Calculated properties

C in Fd-3m, Pb on C's site / DD-RSH-CAM / r_min(Pb–C), charge state q = +1: 1.91 Å / off-center displacement of Pb (charge state +1): 0.02 Å / r_min(Pb–C), charge state q = 0: 1.91 Å / off-center displacement of Pb (charge state 0): 0.00 Å
3C-SiC in F-43m, Pb substitutional on Si (Pb_{Si}) / DD-RSH-CAM / r_min(Pb–C), charge state q = 0: 2.15 Å / off-center displacement of Pb (charge state 0): 0.00 Å